DFT results

1. amorphous InGaZnO4 (cooled at 270 K/ps), In atom (neighbours O at 2.07, 2.12, 2.16 and 2.28 Å; H at 1.92 Å; nearest metal Ga at 3.11 Å; 1.92 Å from the defect) at an O vacancy holding one H (charge +1; as H on metal; the missing O was bonded to 2 In and 2 Zn; nearest metals In at 1.9 Å, In at 2.4 Å, Zn at 2.8 Å, Zn at 2.8 Å and Zn at 3.0 Å): HSE06 on r2SCAN geometries (remark: such values missed their lab check, which had only other elements; a learned potential made the glass) quadrupole coupling C_Q of ¹¹⁵In 255 MHz, field-gradient asymmetry η 0.39
2. otherwise clean Ge(001)-2×1, reaction BH* → B* + H* (decomposition of an adsorbed fragment; the group's H moves to a surface Ge atom that is bonded to its site) bridging neighbouring atoms of two dimers in one row (Ge and Ge), 2.56 nm² cell: transition-state theory on HSE06-D3(BJ)//r2SCAN+rVV10 (remark: r2SCAN+rVV10 missed its lab check on barriers; a higher saddle may lie on the way; other bonds change too; the surface rearranged as it relaxed) log10 of the rate constant of crossing the barrier in s⁻¹ (300 °C) -4.1, log10 of the rate constant of crossing the barrier in s⁻¹ (400 °C) -1.5, log10 of the rate constant of crossing the barrier in s⁻¹ (500 °C) 0.5
3. gas-phase dissociative ionization e⁻ + MoO2Cl2(NMe3) → MoO2Cl2⁺ + NMe3 + 2 e⁻: B2GP-PLYP-D3(BJ)//ωB97X-D3(BJ) (remark: not checked against measurements) thermochemical threshold energy at 0 K 12.96 eV
4. unsupported 16-cation-layer ZrO2 (112) slab cleaved from the tetragonal P42/nmc phase, bare slab, Miller indices for a 3.6 × 3.6 × 5.2 Å cell: r2SCAN+rVV10 (remark: not checked against measurements) spacing between cation layers 1 and 2 (counted from the surface, mean of both faces) 1.524 Å, spacing between cation layers 2 and 3 (counted from the surface, mean of both faces) 1.996 Å, spacing between cation layers 3 and 4 (counted from the surface, mean of both faces) 1.789 Å, spacing between cation layers 4 and 5 (counted from the surface, mean of both faces) 1.825 Å, spacing between cation layers 5 and 6 (counted from the surface, mean of both faces) 1.820 Å, spacing between cation layers 6 and 7 (counted from the surface, mean of both faces) 1.819 Å
5. gaseous HfHF, name: fluorohydridohafnium: ωB97X-D3(BJ) zero-point energy 0.168 eV
6. a 3-atom Pt cluster on bare monoclinic HfO2(-111), lowest form found, unreacted with the surface: rev-vdW-DF2 (remark: the same calculation in r2SCAN+rVV10 missed its lab check; rests on an intact structure that is metastable against reacting with the surface) binding energy per atom against isolated adatoms (positive if bound) 1.07 eV, energy to detach one atom as an isolated adatom 2.08 eV
7. Al(CH3CH(CH2)CH3)2(acac) adsorbate on the (Al,Ni)-terminated NiAl(110) slab, acac: acetylacetonate: detailed balance with unit sticking on r2SCAN+rVV10//rev-vdW-DF2 (remark: the same calculation in rev-vdW-DF2 missed its lab check on binding energies) log10 of the desorption rate constant in s⁻¹ (200 °C) 6.0, log10 of the desorption rate constant in s⁻¹ (300 °C) 8.7, log10 of the desorption rate constant in s⁻¹ (400 °C) 10.6
8. vacancy of Pd in free-standing monolayer PdS2 (pentagonal): HSE (remark: such values missed their lab check) transition level above valence band (+1/0) -0.05 eV, transition level below conduction band (+1/0) 2.24 eV, transition level relative to the vacuum level (+1/0) -6.25 eV, transition level above valence band (0/-1) 1.23 eV, transition level below conduction band (0/-1) 0.96 eV, transition level relative to the vacuum level (0/-1) -4.98 eV
9. OH-terminated amorphous Ta2O5 (4.7 OH nm⁻²), reaction Ru(tmm)(CO)3 → Ru(tmm)(CO)2* + CO (Ru(tmm)(CO)3 = tricarbonyl(trimethylenemethane)ruthenium) at a full inhibitor layer of ethanol (bound by EtOH + OH* → C2H5O* + H2O; 4.7 per nm²), 1.27 nm² periodic slab, gas held at 10 Pa: transition-state theory on r2SCAN+rVV10 (remark: not checked against measurements; a surface atom is drawn up, over an unknown barrier; from a constrained structure, not a true saddle; one patch of a glass that a learned potential made; the final products' energy is unknown; the slab has a lower form; with estimated vibrations) log10 of the net rate per site in s⁻¹, ignoring competing reactions (150 °C) -38.8, log10 of the net rate per site in s⁻¹, ignoring competing reactions (250 °C) -31.6, log10 of the net rate per site in s⁻¹, ignoring competing reactions (350 °C) -26.6
10. α-cristobalite SiO2(101) (4.9 single silanols per nm²) with adsorbed N2H4, 0.61 intact molecules per nm²: RPBE-D3//r2SCAN+rVV10 (remark: the same calculation in r2SCAN+rVV10 missed its lab check) adsorption energy (negative if bound) -0.82 eV
11. 2H-MoSe2, Y replacing Mo: r2SCAN+rVV10 Bader charge of the Y atom (defect charge -2) 1.67 e, Bader charge of the Y atom (defect charge -3) 1.65 e
12. bare Ru(0001) surface, reaction HfI4 → HfI3* + I* at a full inhibitor layer of ethanol (bound by EtOH → C2H5O* + ½ H2; 5.7 per nm²), in-plane cell area 1.57 nm²: rev-vdW-DF2//r2SCAN+rVV10 (remark: not checked against measurements; a product has no bond to the surface, and might desorb; includes a rearrangement of the surface; other bonds change too; the inhibitors move aside, over an unknown barrier) reaction energy (from the separated reactants to the adsorbed products) -3.54 eV
13. PdSi (Pnma), 0.2 at.% excess Si: r2SCAN + transition-state theory with r2SCAN vibrations (remark: this method missed its lab check on diffusion in compounds; a lower path may exist) Arrhenius activation energy at 300 °C of the net-transport (not tracer) diffusivity of Si (along b) 1.17 eV, log10 of the net-transport (not tracer) diffusivity of Si in cm²/s at 100 °C (along b) -23.4, log10 of the net-transport (not tracer) diffusivity of Si in cm²/s at 300 °C (along b) -17.8, log10 of the net-transport (not tracer) diffusivity of Si in cm²/s at 400 °C (along b) -16.3, prefactor of the net-transport (not tracer) diffusivity of Si (along b) 3e-08 cm²/s, activation volume of the net-transport (not tracer) diffusivity of Si (along b) 0.67 atomic volumes
14. S substituting for Cu at the (112)[1-10] symmetric tilt grain boundary in θ-CuAl2, one solute atom per 0.83 nm²: GGA-PBEsol (remark: not checked against measurements; the fracture surfaces are metastable) Rice-Wang change in the work of separation per solute atom (negative if embrittling) (solute at its most stable site on either fracture surface) -2.47 eV
15. cubic Cu (Fm-3m, No. 225), fully relaxed (111)[-1-12] shear deformation: r²SCAN (remark: past the first instability in r2SCAN) shortest Cu-Cu distance (among the unstrained crystal's neighbours, at the highest stress) 2.37 Å, longest Cu-Cu distance (among the unstrained crystal's neighbours, at the highest stress) 2.84 Å
16. clean Si(001)-2×1, with one Sn atom just under the site, reaction PH3(g) → PH2* + H* (dissociative adsorption) at the two atoms of one dimer (bare Si and bare Si), 2.36 nm² cell: r2SCAN+rVV10 (remark: not checked against measurements) reaction energy (from the separated reactants to the product) -2.35 eV